Simulation summary

HSE06 gives rhombohedral Ga3AlBP5 (space group R3m, no. 160) (-0.75% uniaxial strain along [11-20]) a theoretical band gap E_g of 1.53 eV.

SCAN0 gives zinc-blende HgSe a theoretical band gap E_g of 0.47 eV. Experimentally, it has a band gap of 0.0 eV (zero-gap material).